Computed values

When N_(Ge,Si) at the Ti5Si3(0001)/Si0.5Ge0.5(111) interface (0.63×10¹⁴ per cm²) is calculated with r²SCAN (remark: another sort of site lies lower; an idealized interface; this method failed its lab check), the n-type SBH modulation by the interfacial dopant, relative to the undoped contact is -0.02 eV.

When a BaHBr (001) [P4/nmm]/InGaAs2 (100) [P-4m2] [zincblende (110)] junction is calculated with r²SCAN+rVV10 with HSE06 band edges, the VBM of the film relative to the substrate is -1.44 eV and the CBM of the film relative to the substrate is 2.08 eV.

When P-3m1 PtSe2(0001) on P42/mnm TiO2(110) is calculated with r²SCAN+rVV10, the minimum atom–atom distance between film and substrate is 2.97 angstrom and the interface dipole barrier is -0.38 eV.

We ran a dielectric-dependent hybrid + SOC on the BaHf0.75Ti0.25O3/K0.5Ag0.5TaO3 heterojunction (substrate: NdScO3(001)) (remark: this method failed a lab check: barrier for electrons) and found that its CBM of the second layer relative to the first layer is -0.535 eV.

When monolayer ZrSe3 on MoSi2(110) is calculated with r²SCAN+rVV10 (remark: the sheet didn't stay whole), the unrelaxed separation energy per unit area is 1.490 J m⁻², the equilibrium interlayer distance deq is 2.656 angstrom, the contact work function is 4.187 eV and the vacuum level with the sheet relative to that without it is 0.792 eV.

When InSe on PdSe2 is calculated with r²SCAN+rVV10 with HSE06 band edges (remark: this method failed a lab check: barrier for holes), the VBM of the bottom layer relative to the top layer is 0.521 eV.

We ran HSE06 + SOC on In0.8125Ga0.1875As0.375Sb0.625/Al0.3125Ga0.6875As0.1875Sb0.8125 on InAs(001) (remark: a layer has next to no gap) and found that its CBM of the second layer relative to the first layer is 0.651 eV, its VBM of the first layer relative to the second layer is 0.168 eV, its computed band gap of the first layer is 0.033 eV and its computed band gap of the second layer is 0.852 eV.

When a Mo (110) [Im-3m]/Bi2O2Se (112) [I4/mmm] stack is calculated with r²SCAN+rVV10 (remark: this method failed a lab check: work of separation), the work of interfacial separation is 2.26 J m⁻².

We ran r²SCAN on substitutional Te on the Si site at the TiSi(010)/Si(110) interface (0.8×10¹⁴ per cm²) (remark: an idealized interface; this method failed its lab check) and found that its n-type SBH modulation by the interfacial dopant, relative to the undoped contact is -0.03 eV.

We ran HSE06 + SOC on the CdS0.6875Se0.3125/MgS0.4375Se0.5625 heterojunction (substrate: InP(001)) and found that its CBM of the second layer relative to the first layer is 1.340 eV, its VBM of the first layer relative to the second layer is 0.603 eV, its computed band gap of the first layer is 1.786 eV and its computed band gap of the second layer is 3.729 eV.

We ran HSE06 + SOC on GaAs0.3125P0.6875/In0.3125Al0.6875As on GaAs(001) and found that its CBM of the second layer relative to the first layer is 0.036 eV, its VBM of the first layer relative to the second layer is 0.062 eV, its computed band gap of the first layer is 1.656 eV and its computed band gap of the second layer is 1.754 eV.

When P21/c HfO2(10-1) on P4/nmm Ba2OTe(001) is calculated with r²SCAN+rVV10 with HSE06 band edges, the VBM of the film relative to the substrate is -2.47 eV and the CBM of the film relative to the substrate is 0.78 eV.

When I4/mmm Pa(110) on C2/m Ga2O3(100) is calculated with r²SCAN+rVV10 with HSE06 band edges (remark: this method failed a lab check: a barrier's change between two metals on one substrate), the n-type Schottky barrier is -0.03 eV and the p-type Schottky barrier is 4.20 eV.

When a NbPt2 contact to 3C-SiC (001) is calculated with r²SCAN, the γ_int is 1.69 J m⁻².

We ran r²SCAN+rVV10 with HSE06 band edges on P-1 HfZrO4(001) [baddeleyite (001)] on I-43d Bi4Ge3O12(100) and found that its VBM of the film relative to the substrate is -0.65 eV.

We ran r²SCAN+rVV10 on a PrHg (110) [Pm-3m]/MnF2 (100) [P4_2/mnm] stack and found that its minimum atom–atom distance between film and substrate is 2.37 angstrom and its interface dipole barrier is -0.84 eV.

When the a-ZrO2/crystalline ZrAlN2 interface is calculated with r²SCAN (remark: a learned potential made the glass), the separated-electrode WF is 3.061 eV and the unrelaxed interfacial separation energy per unit area is 3.097 J m⁻².

When a ZrO2 (100) [P4_2/nmc]/BeSiN2 (010) [Pna2_1] junction is calculated with r²SCAN+rVV10 with HSE06 band edges, the VBM of the film relative to the substrate is -1.46 eV and the CBM of the film relative to the substrate is -2.27 eV.

We ran r²SCAN with HSE06 band edges on a Sc3Si5 contact to ZnSe (001) (remark: this method failed a lab check: a barrier's change between two contacts on one III–V crystal; this method failed a lab check: a barrier's change between two nitrides or other such compounds on Si or Ge) and found that its n-type Schottky barrier is 0.49 eV and its p-type Schottky barrier is 1.80 eV.

When a Ta (110)/TiSi-terminated Ti5Si3 (10−11) stack is calculated with r²SCAN+rVV10, the work of separation (WoS) is 4.16 J m⁻², the adhesion energy Wad (capped at twice the metal's surface energy) is 4.16 J m⁻², the wetting angle is 63 ° and the interlayer distance at the interface is 1.74 angstrom.

We ran r²SCAN+rVV10 on a MoN (10-10) [P6_3mc]/Li3NbO4 (100) [I-43m] stack (remark: this method failed a lab check: work of separation) and found that its work of interfacial separation is 1.63 J m⁻².

When a HfS2 (0001) [P-3m1]/LiNbO2 (0001) [P6_3/mmc] stack is calculated with r²SCAN+rVV10, the work of interfacial separation is 0.78 J m⁻², the minimum atom–atom distance between film and substrate is 2.42 angstrom and the interface dipole barrier is 3.40 eV.

When P42/mnm RuO2(100) on F-43m BP(110) is calculated with r²SCAN+rVV10 with HSE06 band edges (remark: this method failed a lab check: a barrier's change between two metals on one substrate), the n-type Schottky barrier is 1.44 eV and the p-type Schottky barrier is 0.51 eV.

When a HfRh contact to GaN (000-1) is calculated with r²SCAN, the γ_int is 1.03 J m⁻².